Relaxed structures from a DFT study of a Ga dangling bond (backed by two As and one O) near the interface of Al2O3 on cation-terminated In0.5Ga0.5As(001)

They can include metastable forms and reference structures, such as a clean host or a free molecule. Learned potentials proposed many of the starting structures, and made any amorphous part.

A reaction's end (Al58As48FGa28H3In28O99), relaxed in r2SCAN:
265
Lattice="11.849 0 0 0 11.7451 0 0.4268 0.5867 31.418" pbc="T T T"
In 6.504 5.597 0.011
In 0.452 0.138 0.062
Ga 9.09 3.127 0.124
O 7.925 10.61 0.121
Ga 2.586 3.657 0.322
In 11.459 6.538 0.26
In 6.119 0.06 0.457
H 3.524 1.07 0.52
Ga 8.994 9.272 0.838
Ga 2.954 9.178 0.89
As 4.429 4.796 1.639
As 7.66 1.78 1.675
As 10.254 4.704 1.69
As 7.55 7.456 1.744
As 1.707 1.737 1.79
As 1.57 7.462 1.826
As 10.574 10.774 1.892
As 4.505 10.55 2.095
In 5.972 3.243 3.126
Ga 9.045 0.361 3.229
In 0.052 3.238 3.166
Ga 3.109 6.129 3.268
Ga 8.897 6.082 3.258
In 0.107 9.104 3.317
Ga 3.049 0.338 3.38
In 6.051 8.895 3.359
As 7.673 10.533 4.647
As 4.477 1.789 4.738
As 10.335 1.821 4.736
As 1.704 4.641 4.673
As 7.553 4.634 4.724
As 10.319 7.575 4.69
As 4.365 7.581 4.817
As 1.706 10.554 4.788
In 6.064 0.237 6.147
In 0.109 6.136 6.148
In 11.92 0.3 6.185
Ga 3.061 3.213 6.182
Ga 8.956 3.229 6.203
In 6.006 6.111 6.228
Ga 8.992 9.078 6.155
Ga 3.052 9.106 6.254
As 1.693 1.753 7.65
As 10.347 4.687 7.643
As 7.614 7.632 7.64
As 10.336 10.545 7.639
As 7.618 1.727 7.656
As 4.401 4.656 7.68
As 1.674 7.611 7.662
As 4.447 10.568 7.666
Ga 3.061 0.286 9.11
Ga 8.985 0.263 9.115
In 6.021 3.196 9.131
In 11.934 3.211 9.124
Ga 3.046 6.144 9.112
Ga 8.99 6.165 9.094
In 6.017 9.08 9.136
In 11.916 9.08 9.121
As 4.414 1.744 10.594
As 10.35 1.724 10.592
As 1.668 4.713 10.58
As 7.628 4.705 10.564
As 4.423 7.579 10.585
As 10.344 7.593 10.599
As 7.623 10.546 10.591
As 1.67 10.565 10.56
In 6.058 0.309 12.05
Ga 3.037 3.243 12.009
Ga 8.997 3.242 12.02
Ga 3.011 9.052 11.978
Ga 8.967 9.052 12.044
In 11.943 0.262 12.088
In 6.053 6.152 12.086
In 11.945 6.152 12.108
As 4.4 10.512 13.368
As 1.661 1.834 13.491
As 7.638 1.829 13.501
As 4.418 4.668 13.498
As 10.319 10.496 13.51
As 10.363 4.649 13.562
As 7.657 7.599 13.588
As 1.673 7.663 13.561
Ga 3.079 0.287 14.749
Ga 9 0.309 14.896
Ga 3.061 6.139 14.939
In 5.992 9.15 14.907
In 5.975 3.208 15.018
In 11.939 3.228 15.119
Ga 9.023 6.08 15.072
In 11.813 9.007 15.079
As 1.615 10.722 16.209
As 4.504 1.482 16.332
As 7.468 10.784 16.306
As 4.503 7.577 16.389
As 10.377 1.592 16.506
As 7.651 4.558 16.533
As 1.778 4.729 16.49
As 10.384 7.451 16.689
Ga 2.908 9.076 17.408
Ga 8.769 9.136 17.497
Ga 3.082 2.929 17.622
In 6.429 6.464 17.794
In 0.439 0.497 18.027
Ga 8.888 2.839 18.005
O 1.533 8.025 18.147
In 6.095 0.413 18.279
In 0.504 6.209 18.304
O 7.389 8.186 18.387
O 1.632 2.144 18.576
O 7.864 1.514 18.922
O 4.354 3.353 18.933
H 9.656 3.728 19.018
O 2.823 10.046 19.086
O 8.762 10.191 19.119
O 3.387 6.043 19.504
O 4.347 0.722 19.591
Al 1.366 9.006 19.585
O 5.741 10.272 19.664
O 0.751 4.647 19.759
Al 4.598 4.86 19.778
O 6.09 5.852 19.787
Al 7.236 9.323 19.754
O 11.512 9.357 19.823
O 11.685 11.783 19.96
Al 1.175 2.977 20.061
Al 10.211 10.669 20.123
Al 4.057 10.809 20.139
O 11.819 6.984 20.466
Al 4.399 2.267 20.566
Al 8.038 1.494 20.742
O 11.489 2.525 20.803
O 6.3 2.224 20.892
O 2.29 8.34 20.942
Al 3.125 6.835 20.991
O 9.601 0.516 21.111
O 2.627 2.949 21.075
Al 0.49 5.536 21.244
O 7.221 8.235 21.188
Al 11.03 8.365 21.328
O 4.779 4.045 21.365
Al 6.229 6.735 21.355
O 9.617 9.574 21.413
O 8.592 3.119 21.492
Al 11.449 0.874 21.636
O 3.224 10.634 21.795
Al 10.322 3.307 21.927
Al 6.738 3.709 21.904
O 7.368 11.938 21.907
O 2.155 5.681 21.989
O 4.581 6.946 21.978
O 4.332 1.22 22.161
O 10.989 4.928 22.225
O 1.282 0.938 22.377
Al 3.104 4.094 22.425
O 6.955 5.458 22.353
O 9.917 7.412 22.45
Al 8.519 8.577 22.488
O 0.364 9.073 22.512
Al 2.184 9.265 22.464
Al 6.012 1.106 22.599
Al 9.003 11.505 22.798
Al 2.906 12.121 22.809
O 10.886 11.462 23.034
O 11.038 2.322 23.223
O 6.545 2.712 23.354
Al 10.299 6.053 23.475
O 1.634 3.758 23.585
O 2.915 8.114 23.625
O 4.193 4.758 23.693
O 8.572 9.982 23.668
Al 1.079 2.071 23.781
Al 3.844 6.571 23.795
O 7.634 7.702 23.819
Al 11.831 10.239 23.813
O 8.847 1.184 23.938
Al 7.291 6.007 24.042
O 1.817 10.343 24.065
O 8.977 5.191 24.227
O 6.182 0.471 24.366
O 2.832 1.294 24.351
O 11.778 6.39 24.413
Al 7.343 1.791 24.606
Al 1.199 5.128 24.689
O 5.322 6.821 24.72
Al 10.337 1.674 24.869
Al 8.201 8.945 25.091
Al 2.432 8.99 25.091
O 12.117 1.448 25.21
Al 5.078 4.63 25.233
O 6.834 4.79 25.241
O 2.649 5.957 25.223
O 11.041 9.559 25.228
O 6.38 9.542 25.384
O 9.493 7.568 25.544
Al 8.568 4.145 25.693
Al 11.43 7.781 25.692
O 10.26 3.348 25.752
Al 6.102 11.22 25.835
Al 3.731 1.453 25.877
O 4.68 3.008 25.944
Al 5.425 8.157 25.896
O 7.856 2.527 26.072
O 9.778 0.494 26.246
O 1.272 8.329 26.209
O 3.756 8.758 26.212
O 1.03 4.33 26.264
O 4.6 11.786 26.547
O 8.614 9.697 26.695
Al 10.304 10.503 26.699
Al 0.746 1.036 26.818
O 4.555 5.362 26.89
Al 2.631 5.122 26.963
O 11.168 6.583 27.036
Al 9.404 6.651 27.047
O 2.41 1.425 27.106
Al 11.437 3.671 27.061
O 6.596 7.463 27.081
O 12.103 11.166 27.052
O 8.785 5.026 27.247
O 6.978 12.054 27.173
Al 8.496 1.263 27.342
Al 2.626 8.101 27.593
Al 4.873 3.675 27.735
O 11.584 2.078 27.851
O 1.944 6.454 27.961
Al 7.649 8.828 28.035
O 3.074 3.773 28.061
Al 5.621 6.318 28.128
O 10.84 9.453 28.223
Al 5.461 12.106 28.326
O 4.903 2.084 28.431
O 6.327 4.6 28.416
Al 12.134 6.209 28.429
O 4.184 7.561 28.406
O 6.07 9.697 28.43
O 8.881 2.646 28.534
O 8.886 7.454 28.462
Al 12.223 10.43 28.62
Al 3.062 2.017 28.688
Al 8.058 4.201 28.706
O 11.763 4.5 28.66
O 1.978 9.544 28.695
O 9.273 12.027 28.788
Al 10.545 1.457 29.199
O 3.756 11.918 29.209
Al 5.209 8.559 29.431
Al 10.011 8.462 29.465
O 8.452 9.488 29.524
O 6.201 7.103 29.744
O 11.455 7.175 29.67
O 11.789 11.813 29.703
Al 3.038 10.469 29.785
Al 8.113 11.155 29.785
O 6.561 12.01 29.803
O 1.792 2.23 29.943
Al 0.633 3.578 30.022
F 4.186 4.305 30.365
O 8.332 4.721 30.435
H 4.299 1.041 30.536
O 10.909 2.692 30.57
O 4.195 9.374 30.595
O 1.367 4.79 31.073
O 4.624 1.676 31.237
O 10.477 8.786 31.188
O 2.196 10.831 31.286

A reaction's end (Al58As48FGa28H3In28O99), relaxed in r2SCAN:
265
Lattice="11.849 0 0 0 11.7451 0 0.4268 0.5867 31.418" pbc="T T T"
In 0.458 0.09 0.047
In 6.542 5.628 0.001
Ga 9.078 3.119 0.114
O 7.867 10.576 0.13
In 11.511 6.608 0.26
In 6.101 0.037 0.438
Ga 2.562 3.255 0.392
Ga 2.905 9.145 0.841
Ga 8.977 9.257 0.836
As 4.373 4.692 1.468
As 10.27 4.716 1.64
As 7.626 1.786 1.653
As 7.529 7.452 1.744
As 1.6 1.597 1.909
As 1.529 7.505 1.898
As 10.539 10.767 1.888
As 4.411 10.612 2.008
In 5.915 3.246 3.074
Ga 9.004 0.348 3.222
In 11.843 3.214 3.157
Ga 3.075 6.053 3.169
Ga 8.892 6.055 3.23
In 5.99 8.949 3.28
Ga 3.013 0.316 3.425
In 0.062 9.136 3.365
As 1.68 4.615 4.639
As 7.629 10.521 4.628
As 4.463 1.788 4.729
As 10.281 1.812 4.736
As 7.519 4.617 4.684
As 4.334 7.553 4.717
As 10.284 7.559 4.685
As 1.688 10.539 4.833
In 6.039 0.231 6.141
In 0.093 6.118 6.122
Ga 8.952 9.061 6.141
In 11.887 0.31 6.188
Ga 3.039 3.208 6.166
Ga 8.906 3.216 6.194
In 5.983 6.123 6.171
Ga 3.032 9.046 6.232
As 1.673 1.754 7.644
As 4.388 4.665 7.647
As 10.321 4.674 7.619
As 7.581 7.617 7.627
As 4.423 10.537 7.639
As 10.304 10.534 7.622
As 7.586 1.715 7.658
As 1.652 7.581 7.655
Ga 3.04 0.266 9.088
Ga 8.964 0.252 9.109
In 5.992 3.201 9.116
In 11.909 3.209 9.115
Ga 3.032 6.126 9.104
Ga 8.97 6.154 9.075
In 5.996 9.072 9.128
In 11.896 9.071 9.1
As 1.651 10.552 10.546
As 4.394 1.732 10.573
As 10.333 1.714 10.584
As 1.651 4.701 10.574
As 7.611 4.696 10.553
As 4.406 7.568 10.578
As 10.328 7.583 10.583
As 7.606 10.535 10.585
In 6.042 0.307 12.038
Ga 3.022 3.228 11.999
Ga 8.982 3.233 12.013
Ga 2.997 9.044 11.97
Ga 8.955 9.042 12.035
In 11.931 0.255 12.078
In 6.04 6.145 12.079
In 11.931 6.148 12.098
As 4.388 10.508 13.36
As 1.65 1.823 13.487
As 7.626 1.82 13.496
As 4.407 4.655 13.489
As 10.309 10.487 13.502
As 10.352 4.642 13.555
As 7.647 7.591 13.582
As 1.662 7.655 13.556
Ga 3.072 0.281 14.748
Ga 8.992 0.302 14.892
Ga 3.053 6.13 14.932
In 5.987 9.15 14.899
In 5.966 3.202 15.016
In 11.932 3.223 15.114
Ga 9.015 6.073 15.069
In 11.806 9.003 15.074
As 1.609 10.715 16.209
As 4.498 1.475 16.335
As 7.461 10.779 16.307
As 4.502 7.571 16.379
As 10.373 1.584 16.503
As 7.644 4.552 16.532
As 1.772 4.723 16.488
As 10.379 7.447 16.685
Ga 2.912 9.072 17.402
Ga 8.768 9.135 17.499
Ga 3.08 2.925 17.625
In 6.428 6.466 17.792
In 0.44 0.495 18.03
Ga 8.888 2.835 18.003
O 1.538 8.021 18.145
In 6.096 0.414 18.286
In 0.501 6.207 18.302
O 7.389 8.186 18.392
O 1.633 2.139 18.583
O 7.869 1.51 18.927
O 4.353 3.347 18.936
H 9.659 3.723 19.015
O 2.833 10.045 19.082
O 8.77 10.19 19.122
O 3.394 6.038 19.499
O 4.351 0.722 19.603
Al 1.374 9.01 19.577
O 5.748 10.273 19.674
O 0.748 4.641 19.757
Al 4.604 4.855 19.777
O 6.094 5.851 19.785
Al 7.244 9.323 19.76
O 11.522 9.355 19.821
O 11.703 11.779 19.97
Al 1.177 2.974 20.068
Al 10.222 10.667 20.128
Al 4.062 10.808 20.145
O 11.817 6.977 20.462
Al 4.399 2.266 20.577
Al 8.051 1.491 20.747
O 11.5 2.519 20.828
O 6.306 2.218 20.896
O 2.293 8.339 20.935
Al 3.129 6.833 20.981
O 9.616 0.51 21.117
O 2.627 2.952 21.084
Al 0.492 5.531 21.241
O 7.233 8.232 21.194
Al 11.04 8.36 21.327
O 4.787 4.043 21.365
Al 6.234 6.736 21.351
O 9.629 9.561 21.409
O 8.606 3.113 21.501
Al 11.473 0.866 21.646
O 3.231 10.637 21.802
Al 6.746 3.706 21.901
O 7.383 11.943 21.915
Al 10.335 3.298 21.956
O 2.156 5.681 21.98
O 4.584 6.96 21.971
O 4.333 1.224 22.18
O 11.002 4.923 22.234
O 6.967 5.458 22.347
O 1.295 0.942 22.408
Al 3.099 4.101 22.428
O 9.938 7.408 22.467
Al 8.536 8.572 22.491
O 0.373 9.073 22.511
Al 2.189 9.268 22.453
Al 6.019 1.109 22.601
Al 9.017 11.513 22.808
Al 2.915 12.117 22.846
O 10.901 11.462 23.038
O 11.061 2.329 23.262
O 6.558 2.717 23.353
Al 10.328 6.047 23.488
O 1.652 3.764 23.621
O 2.902 8.112 23.621
O 4.187 4.791 23.674
O 8.595 9.979 23.668
Al 1.098 2.072 23.821
Al 3.846 6.589 23.782
O 7.647 7.7 23.826
Al 11.843 10.238 23.811
O 8.879 1.189 23.947
Al 7.332 5.998 24.029
O 1.828 10.352 24.058
O 8.998 5.183 24.23
O 6.209 0.47 24.356
O 2.833 1.291 24.394
O 11.804 6.375 24.438
Al 7.366 1.789 24.593
Al 1.229 5.12 24.744
O 5.311 6.829 24.724
Al 10.363 1.683 24.908
Al 2.438 9.002 25.08
Al 8.213 8.951 25.093
Al 5.073 4.691 25.212
O 6.838 4.804 25.234
O 11.075 9.563 25.238
O 12.146 1.492 25.278
O 2.673 5.958 25.277
O 6.396 9.552 25.379
O 9.519 7.567 25.541
Al 8.572 4.146 25.702
Al 11.443 7.78 25.7
O 10.271 3.368 25.782
Al 6.1 11.232 25.825
Al 3.715 1.486 25.939
O 4.635 3.068 25.923
Al 5.437 8.171 25.888
O 7.855 2.531 26.061
O 1.297 8.312 26.212
O 3.771 8.794 26.189
O 9.783 0.499 26.261
O 1.076 4.33 26.339
O 4.599 11.796 26.527
O 8.64 9.697 26.691
Al 10.33 10.517 26.699
Al 0.821 1.077 26.891
O 4.59 5.386 26.885
Al 2.678 5.114 27.028
O 11.182 6.569 27.04
Al 9.411 6.654 27.045
Al 11.451 3.656 27.091
O 6.626 7.478 27.063
O 12.142 11.199 27.071
O 2.461 1.545 27.214
O 8.757 5.044 27.248
O 6.985 12.034 27.171
Al 8.483 1.269 27.351
Al 2.644 8.146 27.565
Al 4.912 3.676 27.675
O 11.559 2.068 27.883
Al 7.675 8.838 28.027
Al 5.653 6.339 28.105
O 1.972 6.467 28.055
O 10.87 9.438 28.198
O 3.193 3.871 28.25
Al 5.459 12.109 28.322
O 5.024 2.097 28.356
Al 12.117 6.195 28.445
O 4.212 7.585 28.355
O 6.103 9.704 28.44
O 8.817 2.652 28.526
O 6.304 4.618 28.472
O 8.902 7.458 28.462
Al 0.398 10.417 28.619
Al 8.047 4.211 28.71
O 11.757 4.49 28.693
O 2.018 9.557 28.664
O 9.244 12.03 28.796
Al 3.21 2.031 28.947
Al 10.558 1.388 29.223
O 3.796 11.931 29.176
Al 5.22 8.57 29.425
Al 10.031 8.47 29.46
O 8.478 9.494 29.518
H 2.574 6.618 29.615
O 6.197 7.108 29.733
O 11.46 7.176 29.678
O 11.724 11.737 29.731
Al 3.078 10.504 29.755
Al 8.091 11.149 29.784
O 6.552 12.039 29.81
O 1.648 2.08 29.902
Al 0.591 3.484 30.024
H 4.892 3.111 30.427
O 8.327 4.732 30.433
F 2.621 6.938 30.518
O 10.849 2.65 30.573
O 4.227 9.407 30.582
O 4.026 2.754 30.651
O 1.434 4.552 31.113
O 10.482 8.797 31.185
O 2.148 10.769 31.225

A reaction's end (Al58As48FGa28H3In28O99), relaxed in r2SCAN:
265
Lattice="11.849 0 0 0 11.7451 0 0.4268 0.5867 31.418" pbc="T T T"
In 6.522 5.627 0.008
In 0.459 0.137 0.073
Ga 9.108 3.138 0.123
O 7.956 10.627 0.12
Ga 2.638 3.707 0.286
In 11.461 6.562 0.257
In 6.157 0.078 0.468
Ga 9.022 9.291 0.844
Ga 2.949 9.185 0.874
As 4.462 4.815 1.636
As 1.764 1.767 1.734
As 7.704 1.789 1.687
As 10.27 4.719 1.684
As 7.57 7.48 1.74
As 1.582 7.469 1.824
As 10.598 10.786 1.906
As 4.487 10.602 2.041
In 0.094 3.232 3.121
In 5.996 3.247 3.113
Ga 9.079 0.384 3.244
Ga 3.06 0.388 3.347
Ga 3.129 6.141 3.263
Ga 8.912 6.097 3.254
In 6.054 8.95 3.316
In 0.133 9.114 3.325
As 7.686 10.554 4.638
As 4.495 1.807 4.729
As 10.373 1.851 4.73
As 7.567 4.649 4.716
As 1.717 4.652 4.657
As 10.334 7.588 4.687
As 4.386 7.619 4.789
As 1.734 10.586 4.77
In 6.077 0.255 6.14
In 0.126 6.145 6.138
Ga 9.002 9.092 6.146
In 0.092 0.317 6.177
Ga 3.076 3.232 6.171
Ga 8.977 3.248 6.194
In 6.019 6.138 6.206
Ga 3.068 9.129 6.238
As 7.635 1.744 7.645
As 1.712 1.769 7.644
As 10.363 4.703 7.639
As 1.69 7.629 7.646
As 7.626 7.646 7.633
As 10.349 10.562 7.626
As 4.417 4.68 7.664
As 4.462 10.584 7.66
Ga 3.074 0.3 9.105
Ga 8.997 0.276 9.105
In 6.032 3.214 9.116
In 11.948 3.222 9.118
Ga 3.058 6.16 9.101
Ga 9.001 6.178 9.087
In 6.028 9.092 9.131
In 11.927 9.092 9.108
As 10.361 1.735 10.586
As 4.428 1.76 10.585
As 1.68 4.726 10.572
As 7.638 4.716 10.558
As 4.433 7.591 10.58
As 10.356 7.607 10.592
As 1.68 10.575 10.552
As 7.635 10.559 10.583
In 6.066 0.319 12.042
Ga 9.005 3.25 12.015
Ga 3.046 3.253 12.003
Ga 3.018 9.062 11.973
Ga 8.975 9.061 12.039
In 11.95 0.269 12.082
In 6.06 6.159 12.081
In 11.952 6.161 12.1
As 4.407 10.522 13.363
As 1.668 1.842 13.486
As 7.644 1.836 13.497
As 4.425 4.676 13.495
As 10.326 10.503 13.507
As 10.37 4.658 13.557
As 7.663 7.607 13.583
As 1.679 7.67 13.558
Ga 3.083 0.291 14.746
Ga 9.002 0.313 14.893
Ga 3.064 6.144 14.937
In 5.994 9.153 14.903
In 5.979 3.213 15.014
In 11.942 3.232 15.114
Ga 9.026 6.085 15.07
In 11.816 9.01 15.076
As 1.619 10.723 16.207
As 4.507 1.487 16.331
As 7.47 10.784 16.304
As 4.505 7.58 16.389
As 10.377 1.598 16.502
As 7.654 4.56 16.531
As 1.781 4.73 16.489
As 10.388 7.453 16.688
Ga 2.905 9.074 17.41
Ga 8.766 9.131 17.495
Ga 3.081 2.928 17.623
In 6.424 6.458 17.797
In 0.436 0.498 18.021
Ga 8.886 2.838 18.005
O 1.531 8.022 18.149
In 6.093 0.409 18.275
In 0.507 6.204 18.307
O 7.387 8.18 18.386
O 1.632 2.141 18.577
O 7.86 1.513 18.922
O 4.35 3.35 18.939
H 9.651 3.724 19.023
O 2.82 10.041 19.089
O 8.758 10.184 19.118
O 3.381 6.039 19.514
O 4.346 0.717 19.591
Al 1.365 9 19.59
O 5.738 10.265 19.665
O 0.75 4.642 19.764
Al 4.593 4.856 19.786
O 6.085 5.847 19.792
Al 7.233 9.315 19.754
O 11.511 9.351 19.83
O 11.676 11.778 19.951
Al 1.173 2.971 20.064
Al 10.207 10.66 20.121
Al 4.056 10.803 20.139
O 11.816 6.977 20.471
Al 4.397 2.262 20.566
Al 8.033 1.49 20.742
O 11.485 2.518 20.803
O 6.296 2.222 20.895
O 2.287 8.333 20.947
Al 3.121 6.826 21.003
O 9.595 0.51 21.109
O 2.623 2.939 21.081
Al 0.486 5.529 21.25
O 7.214 8.228 21.19
Al 11.025 8.358 21.332
O 4.772 4.041 21.374
Al 6.223 6.727 21.361
O 9.61 9.567 21.413
O 8.586 3.114 21.496
Al 11.441 0.864 21.627
O 3.218 10.627 21.795
Al 10.317 3.301 21.926
Al 6.733 3.703 21.91
O 7.363 11.933 21.907
O 2.151 5.671 21.999
O 4.576 6.93 21.992
O 4.331 1.21 22.158
O 10.981 4.922 22.227
O 1.272 0.929 22.37
Al 3.102 4.084 22.433
O 6.947 5.451 22.362
O 9.909 7.405 22.452
Al 8.512 8.569 22.49
O 0.359 9.063 22.517
Al 2.18 9.256 22.471
Al 6.009 1.097 22.602
Al 8.999 11.497 22.795
Al 2.899 12.118 22.795
O 10.881 11.452 23.027
O 11.03 2.318 23.223
O 6.537 2.705 23.359
Al 10.287 6.045 23.477
O 1.625 3.749 23.588
O 2.909 8.101 23.632
O 4.189 4.734 23.717
O 8.565 9.976 23.668
Al 1.063 2.064 23.771
Al 3.838 6.555 23.812
O 7.624 7.698 23.823
Al 11.825 10.232 23.814
O 8.843 1.174 23.936
Al 7.27 6.005 24.054
O 1.81 10.333 24.069
O 8.964 5.189 24.234
O 2.829 1.293 24.335
O 6.18 0.464 24.374
O 11.767 6.381 24.416
Al 7.342 1.783 24.607
Al 1.189 5.121 24.692
O 5.318 6.817 24.73
Al 10.328 1.667 24.87
Al 8.19 8.942 25.092
Al 2.421 8.979 25.095
O 12.106 1.427 25.199
O 2.64 5.944 25.231
O 11.032 9.553 25.228
Al 5.074 4.596 25.257
O 6.825 4.78 25.252
O 6.369 9.542 25.391
O 9.483 7.567 25.548
Al 8.562 4.139 25.697
Al 11.42 7.774 25.693
O 10.255 3.34 25.754
Al 3.722 1.437 25.856
Al 5.413 8.158 25.903
Al 6.105 11.223 25.852
O 4.695 2.972 25.993
O 7.854 2.519 26.072
O 1.261 8.315 26.212
O 3.743 8.754 26.219
O 9.769 12.234 26.25
O 1.019 4.316 26.264
O 4.605 11.804 26.558
O 8.599 9.697 26.696
Al 10.294 10.497 26.7
Al 0.731 1.02 26.807
O 4.538 5.338 26.908
Al 2.614 5.096 26.974
Al 9.395 6.649 27.049
O 11.159 6.575 27.04
O 2.399 1.406 27.075
Al 11.429 3.661 27.066
O 6.578 7.462 27.091
O 12.093 11.153 27.056
O 8.779 5.024 27.248
O 6.968 12.059 27.199
Al 8.492 1.263 27.352
Al 2.611 8.087 27.599
O 11.583 2.065 27.849
Al 4.852 3.667 27.772
O 1.934 6.435 27.966
Al 7.632 8.826 28.035
O 3.052 3.72 28.052
Al 5.605 6.312 28.142
O 10.822 9.45 28.223
O 6.322 4.593 28.427
Al 12.122 6.2 28.435
O 4.173 7.554 28.408
O 6.043 9.713 28.415
Al 5.441 12.062 28.361
O 8.869 2.647 28.539
O 8.872 7.453 28.462
O 4.918 2.106 28.586
Al 12.211 10.416 28.626
Al 3.033 1.937 28.677
Al 8.058 4.206 28.71
O 11.762 4.487 28.663
O 1.956 9.518 28.703
O 9.274 12.028 28.794
O 3.709 11.895 29.132
Al 10.559 1.442 29.209
Al 5.196 8.564 29.423
Al 9.997 8.46 29.466
O 8.429 9.484 29.526
O 6.203 7.12 29.74
O 11.433 7.165 29.671
O 11.79 11.806 29.708
Al 3.022 10.469 29.771
Al 8.119 11.154 29.791
O 6.557 11.99 29.822
O 1.8 2.211 29.945
Al 0.649 3.572 30.023
H 5.054 2.258 30.253
F 4.167 4.542 30.27
O 8.337 4.729 30.436
O 10.921 2.688 30.569
O 4.187 9.382 30.583
O 1.389 4.787 31.062
O 4.95 2.151 31.245
O 10.49 8.81 31.176
H 4.141 1.626 31.339
O 2.18 10.822 31.274
